HSE run on InB4N5 [No. 44] finished: calculated minimum direct band gap = 3.528 eV
HSE run on Cu3Sn [No. 194], +1.5% biaxial strain in the (11-20) plane (remark: doubtful) finished: mean density of states in a window of roughly ±0.2 eV centred on EF = 0.192 states/eV per atom
GGA-PBEsol run on InBi3Sb4O12 [No. 1] finished: εs = 23
MACE-MPA-0 (machine-learned potential) run on Ta4Nb4Ni3Pd [No. 107] finished: S-wave velocity of the polycrystalline material = 2.424 km s⁻¹, Debye temperature from elastic constants = 321.1 K
GGA-PBEsol run on MgZr3Cu2NiAl2 [No. 38] finished: compression modulus = 122 GPa
GGA-PBEsol run on LaYSc2Au4In4 [No. 12] (remark: without LO-TO splitting) finished: maximum zone-center phonon frequency (no LO-TO splitting) = 201 cm^-1
HSE run on V2CrFe [No. 225] finished: E_form = 0.3 eV per atom
HSE run on Ba4SbTe2Cl [No. 139] finished: volume = 42 Å³/atom
PET-OMat-S (machine-learned potential) run on CaLaCu2As2 [P-3m1] finished: E_form = -0.9 eV per atom
PET-OMAD-S+D3(BJ) (machine-learned potential) run on rhombohedral KNbO3, +1.5% uniaxial strain along [1-100], other dimensions held finished: wavenumber of the lowest-lying optical phonon at the Brillouin zone centre (negative if imaginary) = 162.8 cm^-1
HSE run on KNaCa2Cl2Br4 [No. 38] finished: E_form = -2.2 eV per atom
r²SCAN run on AgSn4 [No. 68] finished: E_form = 0.1 eV per atom
N12 run on Ba2IrZnN [No. 123], -2% uniaxial strain along [110] finished: wavenumber of the lowest-lying optical phonon at the Brillouin zone centre (negative if imaginary) = -43.53 cm^-1
PET-MAD-S 1.6+D3(BJ) (machine-learned potential) run on AlSiP [No. 156], -3% biaxial strain in the (0001) plane finished: strain energy Es = 22.90 meV atom⁻¹, mean in-plane stress σ∥ (positive = tensile) = -6.391 GPa
GGA-PBEsol run on RuNiAl2 [No. 225] finished: volume = 12 Å³/atom
HSE run on K3P [P63/mmc] finished: calculated energy gap = 0.8 eV
GGA-PBEsol run on Mg5AsP7 [No. 8] (remark: doubtful) finished: εs = 24
PET-OMat-S (machine-learned potential) run on Ti8Mo2NiPd [No. 139] finished: wavenumber of the lowest-lying optical phonon at the Brillouin zone centre (negative if imaginary) = 50.92 cm^-1
optB88-vdW run on Ba2HFBr2 [No. 115] finished: hole effective mass mh* harmonically averaged over directions = 1.843 m0, arithmetic mean of the Voigt and Reuss shear moduli = 19.15 GPa, VRH Young's modulus = 49.61 GPa, C11 = 68.03 GPa, C12 = 25.71 GPa
LDA run on In2Ga2S3Te [P3m1] finished: wavenumber of the lowest-lying optical phonon at the Brillouin zone centre (negative if imaginary) = 17.68 cm^-1
HSE run on Ti3W2Ru [No. 123] (remark: without LO-TO splitting) finished: maximum zone-center phonon frequency (no LO-TO splitting) = 329 cm^-1
GGA-PBEsol run on AuIn3As2Te2 [No. 115], at 2 GPa finished: volume = 29 Å³/atom
BEEF-vdW run on In3Al2AsSb4 [No. 160], at 4.5 GPa finished: wavenumber of the lowest-lying optical phonon at the Brillouin zone centre (negative if imaginary) = 20.53 cm^-1
MACE-MPA-0 (machine-learned potential) run on WAlO4 [No. 65], +3.6% biaxial strain in the (010) plane (remark: doubtful: it relaxed to a cell whose proportions differ from the given one's by over 8%) finished: wavenumber of the lowest-lying optical phonon at the Brillouin zone centre (negative if imaginary) = -101.1 cm^-1